Si_Co at the CSL interface between B20-type CoSi(001) and Ti(0001), area per antisite 1.15 nm², commensurate at 6:15 surface cells, twist angle of 0°, in-plane strains of 3.4% and -0.5% in Ti by RPBE (remark: not checked against measurements; an idealized interface, with no sites tried inside the Ti; the partner has distorted; a lower, rearranged form isn't counted; the interface was relaxed in a higher electronic state) -> segregation energy from a substitutional site in bulk CoSi (negative if bound) (most stable site) -1.67 eV
gaseous CoH(iPr-amd)⁻, triplet, anion of: (N,N'-diisopropylacetamidinato)hydridocobalt by ωB97X-D3(BJ) -> Hirshfeld charge on the Co atom -0.17 e, Hirshfeld charge on the lone H on the central Co -0.27 e, Hirshfeld charge on the N,N'-diisopropylacetamidinato ligand -0.56 e, Hirshfeld spin population on the Co atom 1.97, Hirshfeld spin population on the lone H on the central Co 0.00, Hirshfeld spin population on the N,N'-diisopropylacetamidinato ligand 0.03
grain-boundary H in fcc Cu, S11 (332)[1-10] symmetric tilt boundary, A = 1.20 nm² per solute by RPBE (remark: only its sign in r2SCAN was checked against measurements) -> Rice-Wang change in the work of separation per solute atom (negative if embrittling) (solute at its most stable site on either fracture surface) -0.56 eV
bare Pt(111), N atom (in N2; bonded to N) of reacted N2O (split into N2 (on Pt) and O (on Pt)), coverage 0.94 per nm² by PBEsol ΔSCF on r²SCAN+rVV10 geometries (remark: not checked against measurements; other products may be lower) -> core-level N 1s binding-energy shift (relative to N bonded to N and O in gaseous N2O, after adding the adsorbate-free surface's work function) -7.20 eV
NbOI2-type NbOFCl monolayer with Cl-bridged metal dimers (Cl and F alternating on the bridges), in a form with the cell's two metals shifted opposite ways, on its own relaxed lattice by DFT-LDA (remark: not checked against measurements; it has no polar well) -> energy relative to the polar form -5.82 meV per 8-atom cell
amorphous In-Ga-Zn-O (In:Ga:Zn = 4:1:1), O atom (bonded to 3 In and 1 Zn; 3.79 Å from the defect) at an O vacancy with one H 3.6 Å away (charge -1; as H on metal; the missing O was bonded to 2 In, 1 Ga and 1 Zn; the metals nearest to the vacant site are Zn at 1.8 Å, In at 1.8 Å, Zn at 2.5 Å, In at 2.7 Å and In at 3.5 Å) by HSE06 on r²SCAN geometries (remark: such values missed their lab check; a learned potential made the glass; it may ionize in a larger cell; metals trap two of the electrons, and in HSE06 such forms are almost never as stable as charge +1; the sign means little, as η is near 1) -> quadrupole coupling C_Q of ¹⁷O 3.06 MHz
antipolar orthorhombic (Pbca) Hf0.5Zr0.5O2 with Ba on 3.12% of the cation sites and compensating vacancies on 1.56% of the O sites, clamped to the polar phase's (001) plane at +1% biaxial strain, in its own lowest orientation, one quasi-random Zr16Hf15BaO63 cell by DFT-LDA (remark: not checked against measurements) -> shortest edge of the pseudocubic cell 4.944 Å, middle edge of the pseudocubic cell 5.049 Å, longest edge of the pseudocubic cell 5.269 Å
a-Ga-Zn-O (cation ratio Ga:Zn = 1:2), O atom (bonded to 1 Ga and 3 Zn; 3.37 Å from the defect) at an O vacancy (charge +2; the missing O was bonded to 4 Zn; nearest metals Zn at 2.2 Å, Zn at 2.6 Å, Zn at 2.8 Å, Ga at 3.1 Å and Zn at 3.3 Å) by r²SCAN (remark: such values missed their lab check; a learned potential made the glass; includes a lasting rearrangement of the glass) -> quadrupole coupling C_Q of ¹⁷O -1.60 MHz, field-gradient asymmetry η 0.64
reaction AlH3(N(CH3)3)* → AlH2(N(CH3)3)* + H* on Rh(111) precovered with 1.9 acac per nm², 1.57 nm² cell, acac: acetylacetonate by r²SCAN+rVV10//rev-vdW-DF2 (remark: the same calculation in rev-vdW-DF2 missed its lab check on clean surfaces' barriers; the slab's lower magnetic state isn't used) -> energy of the transition state relative to the gas-phase reactant -4.24 eV
CdSe (cadmium selenide) (P63mc), B4 structure, fully relaxed (pure) shear in the (10-10)[-12-10] system by HSE06 on r²SCAN geometries (remark: the same calculation in r2SCAN missed its lab check) -> ideal shear strength (estimated at r2SCAN's peak strain) 2.76 GPa
La+V co-substituted HfO2 with the tetragonal P42/nmc structure (cation-site fractions: 9.38% La, 9.38% V), stress-free, Hf26La3V3O64 SQS supercell, one configuration by r²SCAN (remark: not checked against measurements; the tetragonal cell is distorted, and is tetragonal only on average) -> shortest edge of the pseudocubic cell 5.122 Å, middle edge of the pseudocubic cell 5.144 Å, longest edge of the pseudocubic cell 5.235 Å
an NbOI2-type monolayer of TiOI2, uniform polarization reversal at fixed lattice, at the transition state by r²SCAN+rVV10 (remark: not checked against measurements) -> shortest Ti-O distance (Ti with 6 neighbors) 1.70 Å, longest Ti-O distance (Ti with 6 neighbors) 2.10 Å, shortest Ti-I distance (Ti with 6 neighbors) 2.79 Å, longest Ti-I distance (Ti with 6 neighbors) 2.81 Å
uncovered (110) face of molybdenum, surface Mo atom (bonded to 10 Mo, and to 2 C of the adsorbate; 0.1 Å above the adsorbate-free surface's top heavy atom; one of 2 alike) beside intact adsorbed Ru(EtCp)2, adsorbed at a surface density of 0.89 × 10¹⁴ per cm² by RPBE ΔSCF on r²SCAN+rVV10 geometries (remark: its lab check passed, but had no case like this; partly dissociated, with a bond stretched by over 18%) -> core-level Mo 3d5/2 binding energy (from the Fermi level, calibrated to one measured line) 227.69 eV, core-level Mo 3d5/2 binding-energy shift (relative to the substrate's own line) -0.21 eV
bulk PbF2 (Fm-3m), etch reaction PbF2(s) + C2H6(g) → PbF(C2H5)(g) + HF(g) by r²SCAN+rVV10 -> overall reaction energy per atom removed 4.22 eV
surface step CH3OH* → CH3* + OH* on Ru (0001) precovered by 1.3 C6H5C2H5 per nm², 1.59 nm² cell, PhEt: ethylbenzene by optB88-vdW//rev-vdW-DF2 (remark: the same calculation in rev-vdW-DF2 missed its lab check on clean surfaces' barriers; only an estimate, as no saddle converged; the clean surface's cell may differ in width) -> energy of the transition state less that on the clean surface, both relative to the gas -0.47 eV
a-In-Zn-O (cation ratio In:Zn = 1:5), Zn atom (bonded to 4 O; 2.22 Å from the defect) at interstitial H (charge +1; as a hydroxyl; nearest metals Zn at 2.2 Å, Zn at 2.4 Å, Zn at 2.5 Å, Zn at 2.6 Å and Zn at 3.0 Å) by LAK on r²SCAN geometries (remark: such values missed their lab check; a learned potential made the glass; includes a lasting rearrangement of the glass) -> quadrupole coupling C_Q of ⁶⁷Zn -22.0 MHz
4H-SiC(0001) slab with one OH adsorbed on every first-layer Si atom, gain peak (mostly the antisymmetric C-H stretch of CH3 bonded to N; the 2nd highest in wavenumber of 3 such) in the infrared difference spectrum (after less before, reacting groups only, field normal to the surface, 20 cm-1 line width) of the step O-H* + Hf(NMe2)4 → O-Hf(NMe2)3* + HNMe2, 1.0 nm² surface cell by r²SCAN+rVV10 (remark: an idealized termination; the product may have lower forms) -> harmonic wavenumber 2995 cm-1
Si(100)-(2×1), with one Br on each dimer atom, etch step (*Si)2SiBr2 + HF(g) → (*Si)SiBr2F + *SiH (HF breaking the Si-Si back bond; once the site has reacted with 1 Br2), 1.18 nm² cell by RPBE//r²SCAN+rVV10 (remark: not checked against measurements; includes the strain of a crowded layer; one ligand starts as a bridge to another atom) -> adsorption energy before reaction (negative if bound) -0.01 eV, reaction energy (from the separated reactants to the product) -0.13 eV, reaction energy (from the separated reactants to the product, at the best site found) -0.97 eV
RuCl4* → RuCl3* + Cl* on Ru/Si-terminated RuSi(110) (CsCl-type) with 6.2 Cl per nm² already adsorbed, supercell area of 0.97 nm² by rev-vdW-DF2 (remark: the saddle has no imaginary mode on a rigid slab; the surface itself rearranges; the layer rearranges into a higher form than its reference, and a lower one may exist; the search may have missed a lower arrangement of the layer) -> Ru-Cl distance in the transition state (breaking bond) 2.75 Å, net Bader charge on the adsorbate in the transition state -1.23 e, zero-point correction to the forward barrier -0.01 eV
a-In-Zn-O (cation ratio In:Zn = 2:1), Zn atom (bonded to 4 O; 2.60 Å from the defect) at interstitial H (charge -1; as a hydroxyl; nearest metals Zn at 2.4 Å, Zn at 2.6 Å, In at 2.7 Å, In at 2.8 Å and In at 2.8 Å) by HSE06 on r²SCAN geometries (remark: such values missed their lab check; a learned potential made the glass; it may ionize in a larger cell; metals trap two of the electrons, and in HSE06 such forms are almost never as stable as charge +1) -> quadrupole coupling C_Q of ⁶⁷Zn -23.0 MHz
dissociation of adsorbed WOF4 into adsorbed WOF3 and F on I-covered, Si-terminated tetragonal WSi2(112) (5.6 I nm⁻²), supercell area of 1.24 nm² by optB88-vdW//rev-vdW-DF2 (remark: the same calculation in rev-vdW-DF2 missed its lab check on clean surfaces' barriers; the layer has a lower arrangement that the search missed; the surface itself rearranges; the layer rearranges into a higher form than its reference, and a lower one may exist; may include a further rebuilding of the surface; it binds differently on the clean surface; the clean surface's value is doubtful) -> energy of the transition state less that on the clean surface, both relative to the gas 1.11 eV
thermal TiBr4–Si3H8 ALD cycle for TiSi2 on the Si/Ti-terminated (131) face of C54-TiSi2 (a < b < c), doses: 10 Pa for 2 s then 100 Pa for 10 s, with 5 s purges by a mean-field microkinetic model on r²SCAN+rVV10//rev-vdW-DF2 (worse than guessing on published processes) (remark: this model missed its lab check; some by-products' volatility is assumed; no growth of TiSi2; that may be false, as this functional puts deposition too far uphill) -> net Si growth per cycle (100 °C) 0.00 atoms/nm², net Ti growth per cycle (100 °C) 0.00 atoms/nm², net Si growth per cycle (200 °C) 0.00 atoms/nm², net Ti growth per cycle (200 °C) 0.00 atoms/nm², net Si growth per cycle (300 °C) 0.00 atoms/nm², net Ti growth per cycle (300 °C) 0.00 atoms/nm²
hexagonal lanthana (P-3m1), point defect Mn(i), Δμi = 0 for all elements, relative to the elemental phases by rev-vdW-DF2 with HSE06 band edges (remark: a lower state may be missing; not checked against measurements) -> formation energy with Fermi level in mid gap 2.65 eV, most stable charge with Fermi level in mid gap 2 e
bare rutile TiO2(110), ordered monolayer of the carboxylic acid C7H5F9O2 (R-COOH → RCOO* + H*, R = 1H,1H,2H,2H-perfluorohexyl, H* on a surface anion) by optB88-vdW on rev-vdW-DF2 geometries (remark: this kind of calculation missed its lab check; sensitive to the slab's thickness; at one density or more, protons moved, so the layer isn't quite the equation's product) -> packing density with the lowest energy per molecule (out of 2.09, 2.61 and 3.49) 2.09 molecules/nm²
an N vacancy near the interface of Si3N4 on GaN(1-100), 4.4 Å into the GaN from interface 2, at a site bonded to 4 Ga, Fermi level at the VBM of GaN, against N2 molecules by HISS (remark: one site in one model; not checked against measurements) -> formation energy (charge +1) 1.11 eV, formation energy (charge 0) 4.62 eV, formation energy (charge -1) 8.21 eV
reactant complex of the gas-phase reaction Mo(MeCp)(CO)2(NO) + Si(NH2)4 → Mo(NHSi(NH2)3)(CO)2(NO) + MeCpH, singlet; second reactant: a molecular model of an amino group; surface modeled: silicon nitride; MeCpH: 1-methylcyclopentadiene by PBE0-D3(BJ)//ωB97X-D3(BJ) (remark: not checked against measurements) -> enthalpy at 298 K relative to the separated reactants -23.9 kJ/mol
amorphous In-Ga-Zn-O (In:Ga:Zn = 1:1:2), Zn atom (bonded to 3 O and 1 H; to 4 O without the defect; 1.68 Å from the defect) at an O vacancy holding two H (charge 0; as two H on metals; the missing O was bonded to 1 In, 1 Ga and 2 Zn; nearest metals In at 2.1 Å, Zn at 2.1 Å, Zn at 2.1 Å, Ga at 2.5 Å and Zn at 3.4 Å) by r²SCAN (remark: not checked against measurements; a learned potential made the glass; with the core hole its sign may differ) -> initial-state Zn 1s binding-energy shift (relative to its element's mean in the defect-free film) 0.39 eV, initial-state Zn 1s binding-energy shift (relative to the same atom without the defect) 0.30 eV
silicon nitride cluster model Si(NH2)F2-NHSiH3 in the second intermediate state of its Si–N bond-breaking reaction with aqueous H2F3⁻, 3 further explicit waters, etchant at 1 mol/L, associative path; at this point: adduct by ωB97M-V/SMD//B3LYP-D4 -> Si-N Wiberg bond order (bond to the leaving group) 0.80, intrinsic atomic orbital charge on the central Si 1.96 e, intrinsic atomic orbital charge on the leaving N -1.20 e
2×1-reconstructed diamond(001) surface, otherwise fully H-terminated, reaction PH2* → PH* + H* (decomposition of an adsorbed fragment; the group's H moves to a surface C atom that is bonded to its site) at the two atoms of one dimer (C-PH2 and bare C), 1.01 nm² supercell by transition-state theory on HSE06-D3(BJ)//r²SCAN+rVV10 (remark: r2SCAN+rVV10 missed its lab check on barriers) -> log10 of the rate constant of crossing the barrier in s⁻¹ (700 °C) 9.7, log10 of the rate constant of crossing the barrier in s⁻¹ (900 °C) 10.2, log10 of the rate constant of crossing the barrier in s⁻¹ (1100 °C) 10.7
ZrN (zirconium nitride) (Fm-3m), Hf diffusion via vacancies, substitutional on the Zr site, paired with V_Zr by RPBE on r²SCAN geometries (remark: not checked against measurements; activation energies built on it missed their lab check) -> migration barrier (in all three dimensions) 4.24 eV, top of the highest hop in which the guest moves (above the lowest guest-vacancy pair) 4.24 eV
heterobilayer of PtSSe atop PtS2 obtained from AbC CbA stacking by shifting the upper layer 5/6 of the cell's long diagonal, S-Pt-Se from the bottom, commensurate cell strained to a common lattice, A/B/C lettering from the lowest plane up, upper case for anions, AbC AcB at a shift of 1/3 by r²SCAN+rVV10 (remark: not checked against measurements) -> energy relative to AbC AcB stacking 72.88 meV per unit cell, interlayer spacing between the facing atomic planes 3.390 Å, electrostatic potential step (vacuum above minus below) 701.4 mV
zincblende SiGe, point defect Cu(Si), atomically ordered alloy, net magnetization 1 μB/cell (q = -2), 0 μB/cell (q = -3) by HSE -> transition level above valence band (-2/-3) 1.04 eV, transition level below conduction band (-2/-3) 0.06 eV